{"compound": "Si(100)-(2×1), with one H on each dimer atom, then modified (added HF: 0.8 per nm²)", "system": "recoil ejection of F from the surface, kick along the outward normal to the F atom, which has 1 F-Si bond to the surface and is outermost, 1.18 nm² cell at 0 K, one trajectory after a recoil of 7.33 eV", "method": "r²SCAN molecular dynamics", "normal translational energy En of F at time 6.47 fs [eV]": 5.89, "normal translational energy En of F at time 13.98 fs [eV]": 4.03, "normal translational energy En of F at time 22.8 fs [eV]": 2.64, "normal translational energy En of F at time 33.3 fs [eV]": 1.77, "normal translational energy En of F at time 45.3 fs [eV]": 1.31, "normal translational energy En of F at time 60.3 fs [eV]": 1.07}